At the r2SCAN meta-GGA level, CuBi2S4 (C2/m) shows a density of states within about 0.4 eV of the Fermi level of 0.435 states/eV per atom. According to SCAN, neutral antisite aluminum on the tantalum sublattice (site 3 of 3) in Ta3CrAl2C2 (P3m1) (32-atom host supercell, chemical potentials taken from the elemental phases) (remark: doubtful: it includes the strain energy of another functional's geometry) has a formation energy of 1.43 eV. At the DFT (PBEsol) level, Cs2ZnCl5 (P4/mmm) shows a calculated band gap of 0.00 eV. At the SOGGA11 level, neutral antisite niobium on the platinum sublattice in Nb6PtGe (Pm-3) (32-atom host supercell, chemical potentials taken from the elemental phases) (remark: doubtful: it includes the strain energy of another functional's geometry) shows a formation energy of 1.19 eV.